Simulation summary

At the PET-OMAD-S (machine-learned potential) level, monoclinic Pd3Se4 in C2/m shows a lowest optical-branch frequency at the BZ center (negative for an imaginary mode) of 66.77 cm^-1. According to PBEsol, NiAuSn4 in P21/c has a lowest optical-branch frequency at the BZ center (negative for an imaginary mode) of 30.78 cm^-1.